DFT results

At the PBEsol level, monoclinic RuFeP4 in P2/m ((001) biaxial strain, ε = -1%) (remark: doubtful: the gap is so narrow that the bands may be inverted) shows an electron effective mass of 1.16 m0.
At the mBJ level, Zn8SSe7 in P3m1 shows an electron effective mass of 0.20 m0.
According to HSE06, tetragonal Li4HfS4 in I-42m has an electron effective mass of 0.67 m0.
According to rSCAN, tetragonal Cs3ReO4 in I-42m has an electron effective mass of 0.97 m0.
At the HSE06+D3 level, orthorhombic SeO2 in P2_12_12_1 (+3.6% [100]/[001] shear strain) shows an electron effective mass of 1.22 m0.
At the r2SCAN+D3(BJ) level, NbSeSH in R3m (-1.5% uniaxial strain along [11-20]) (remark: doubtful) shows an electron effective mass of 0.69 m0.
At the HSE06+D3 level, orthorhombic C4H11NO2Se in Pmn2_1 (using the C4H11NO2S cell parameters) shows an electron effective mass of 0.99 m0.
At the HSE06+D3(BJ) level, C2H6O6 in P21/c shows an electron effective mass of 3.43 m0.
At the r2SCAN level, trigonal Ag2C2N2TeSe in P3m1 shows an electron effective mass of 0.47 m0.
At the rev-vdW-DF2 level, rhombohedral LaFBr2 in R3m shows an electron effective mass of 1.32 m0.
At the r2SCAN level, trigonal Ca3Al3Sn2TaO14 in P321 shows an electron effective mass of 0.51 m0.
At the optB88-vdW level, tetragonal Li2InGaSe4 in I-42m shows an electron effective mass of 0.13 m0.
According to HSE06, trigonal PbBeZn2Se4 in P3m1 has an electron effective mass of 0.91 m0.
According to r2SCAN, monoclinic MgGeO3 in P2_1/m (uniaxially strained by +1.5% along [010]) has an electron effective mass of 0.39 m0.
At the LDA+SOC level, AlPSnS in P3m1 (remark: doubtful) shows an electron effective mass of 0.40 m0.
At the PBEsol level, triclinic KAuS2O8 in P-1 (remark: doubtful) shows an electron effective mass of 4.21 m0.
At the r2SCAN level, hexagonal NaGeP in P6_3mc shows an electron effective mass of 0.28 m0.
According to r2SCAN, monoclinic Cs3K3H4F2 in C2 (remark: doubtful) has an electron effective mass of 0.81 m0.
At the r2SCAN+D3(BJ)-ATM level, orthorhombic C4H10N2O4 in P2_12_12_1 ((001) biaxial strain, ε = -0.5%) shows an electron effective mass of 3.18 m0.
At the r2SCAN level, monoclinic C4H9NO4Se in Pc (P = 3 GPa) shows an electron effective mass of 1.99 m0.
At the GFN1-xTB (tight binding) level, orthorhombic WMo3S6Se2 in Imm2 (+1.8% [001]/[100] shear strain) (remark: doubtful: it relaxed to a cell whose proportions differ from the given one's by over 8%) shows an electron effective mass of 0.83 m0.
According to HSE06, tetragonal BaPbO2 in P4/mmm has an electron effective mass of 0.21 m0.
According to rSCAN, tetragonal Al5PAs2Sb2 in I-4m2 has an electron effective mass of 0.23 m0.
According to r2SCAN, monoclinic Mg2Ta2O7 in C2/m (uniaxially strained by -0.5% along [100]) has an electron effective mass of 1.81 m0.